formula	symmetry	case	functional	remark	result
4H-SiC	P63mc	C on Si's site next to interstitial C, 4H polytype, charge -1, spin 1/2, on the quasi-cubic site of Si, about Cs symmetry, nucleus: Si with 4 C at 1.83 to 1.89 Å, 2.67 Å from the atom with the most spin, mean of 2 alike	PBEsol on HSE06 geometries	-	N↑ − N↓ in the atom's Voronoi cell 0.033 electrons
In1 P1	-	substitutional oxygen on the phosphorus site adjacent to a missing indium atom, charge -1, spin 1/2, about Cs symmetry, nucleus: In with 4 P at 2.55 to 2.57 Å, 2.55 Å from the atom with the most spin	DFT-HSE06	-	N↑ − N↓ in the atom's Voronoi cell 0.002 electrons; site-projected net spin of s character (PAW sphere) -0.004 electrons; site-projected net spin of p character (PAW sphere) -0.007 electrons; d contribution to the site's PAW-sphere spin magnetisation 0.009 electrons
A-La₂O₃	-	substitutional aluminum on the lanthanum site adjacent to a missing oxygen atom, charge -2, spin 1, on the O site with 4 La at a mean 2.39 Å, about C1 symmetry, nucleus: La with 7 O at 2.31 to 2.75 Å, 8.73 Å from the atom with the most spin	r²SCAN on HSE06 geometries	the ground state is unsure; probably depends on the cell's size	N↑ − N↓ in the atom's Voronoi cell 0.010 electrons
monoclinic HfO₂	P2₁/c	substitutional lead on the hafnium site, charge -1, spin 1/2, about C1 symmetry, nucleus: Hf with 7 O at 1.99 to 2.25 Å, 3.93 Å from the atom with the most spin	DFT-HSE06	this charge is never the stable one	N↑ − N↓ in the atom's Voronoi cell 0.008 electrons; d contribution to the site's PAW-sphere spin magnetisation 0.008 electrons
Hf1 O4 Zr1	Pc	substitutional lanthanum on the hafnium site adjacent to substitutional scandium on the hafnium site, polar orthorhombic phase, Hf and Zr in alternate (001) planes, charge -1, spin 1/2, about C1 symmetry, nucleus: Sc with 7 O at 2.06 to 2.31 Å, part of the defect, 2.1 Å from the atom with the most spin	DFT-HSE06	this charge is never the stable one	N↑ − N↓ in the atom's Voronoi cell -0.011 electrons; site-projected net spin of s character (PAW sphere) -0.002 electrons; site-projected net spin of p character (PAW sphere) -0.002 electrons; d contribution to the site's PAW-sphere spin magnetisation -0.010 electrons
wurtzite AlN	P63mc	Zr on Al's site next to Zr on Al's site, charge -1, spin 1/2, about Cs symmetry, nucleus: Zr with 5 N at 2.10 to 2.79 Å, part of the defect, 2.79 Å from the atom with the most spin	r²SCAN on HSE06 geometries	-	N↑ − N↓ in the atom's Voronoi cell 0.173 electrons
Si	-	germanium substitutional adjacent to a selenium substitutional, charge +1, spin 1/2, about C3v symmetry, nucleus: Si with 4 Si at 2.35 to 2.36 Å, 9.96 Å from the atom with the most spin, mean of 3 alike	PBEsol on HSE06 geometries	probably depends on the cell's size	N↑ − N↓ in the atom's Voronoi cell 0.005 electrons
diamond-cubic Ge	Fd-3m	vacancy of Ge next to interstitial H, at the measured lattice, charge 0, spin 1/2, about Cs symmetry, nucleus: H with 1 Ge at 1.54 Å, part of the defect, 2.75 Å from the atom with the most spin	r²SCAN on HSE06 geometries	probably depends on the cell's size; sensitive to the k-mesh	N↑ − N↓ in the atom's Voronoi cell 0.029 electrons
beta-Si₃N₄	-	substitutional technetium on the silicon site, charge +1, spin 1, about Cs symmetry, nucleus: Si with 4 N at 1.72 to 1.76 Å, 3.23 Å from the atom with the most spin, mean of 2 alike	r²SCAN on HSE06 geometries	-	N↑ − N↓ in the atom's Voronoi cell 0.012 electrons
As1 Ga1	-	substitutional sulfur on the arsenic site adjacent to a missing gallium atom, charge 0, spin 1, about Cs symmetry, nucleus: Ga with 4 As at 2.44 to 2.47 Å, 2.44 Å from the atom with the most spin, mean of 2 alike	DD-PBE0 on HSE06 geometries	the ground state is unsure	N↑ − N↓ in the atom's Voronoi cell 0.013 electrons
θ-Al2O3	C2/m	Hf on Al's site next to Si on Al's site, charge +1, spin 1/2, on the Al site with 4 O at a mean 1.77 Å and the Al site with 6 O at a mean 1.93 Å, about Cs symmetry, nucleus: Si with 4 O at 1.63 to 1.66 Å, part of the defect, 3.23 Å from the atom with the most spin	PBEsol on HSE06 geometries	this charge is never the stable one	N↑ − N↓ in the atom's Voronoi cell 0.004 electrons
monoclinic Ga₂O₃	-	substitutional lithium on the gallium site adjacent to substitutional zirconium on the gallium site, charge 0, spin 1/2, on the Ga site with 4 O at a mean 1.84 Å and the Ga site with 6 O at a mean 2.00 Å, about C1 symmetry, nucleus: Ga with 6 O at 1.92 to 2.07 Å, 2.0 Å from the atom with the most spin	DFT-HSE06	-	N↑ − N↓ in the atom's Voronoi cell -0.006 electrons; site-projected net spin of s character (PAW sphere) -0.003 electrons; site-projected net spin of p character (PAW sphere) -0.006 electrons
sinoite (Si₂N₂O)	-	substitutional aluminum on the silicon site adjacent to substitutional fluorine on the oxygen site, charge -1, spin 1/2, about C1 symmetry, nucleus: Si with 1 O at 1.63 Å and 3 N at 1.71 to 1.73 Å, 3.1 Å from the atom with the most spin	PBEsol on HSE06 geometries	this charge is never the stable one	N↑ − N↓ in the atom's Voronoi cell 0.016 electrons
rutile TiO2	P42/mnm	Os on Ti's site, charge -1, spin 1/2, about C2h symmetry, nucleus: Os with 6 O at 2.00 to 2.06 Å, part of the defect and with the most spin	DFT-HSE06	-	N↑ − N↓ in the atom's Voronoi cell 0.781 electrons; site-projected net spin of s character (PAW sphere) 0.039 electrons; site-projected net spin of p character (PAW sphere) 0.006 electrons; d contribution to the site's PAW-sphere spin magnetisation 0.779 electrons; f-projected spin magnetization within the atom's PAW sphere -0.005 electrons
zinc-blende GaP	F-43m	P on Ga's site, charge +1, spin 1/2, about C3v symmetry, nucleus: Ga with 4 P at 2.34 to 2.36 Å, 2.34 Å from the atom with the most spin, mean of 3 alike	r²SCAN on HSE06 geometries	-	N↑ − N↓ in the atom's Voronoi cell 0.010 electrons
rutile SnO₂	-	substitutional nickel on the tin site, charge -1, spin 3/2, about D2h symmetry, nucleus: Sn with 6 O at 2.04 to 2.09 Å, 3.15 Å from the atom with the most spin, mean of 2 alike	r²SCAN on HSE06 geometries	the ground state is unsure	N↑ − N↓ in the atom's Voronoi cell -0.001 electrons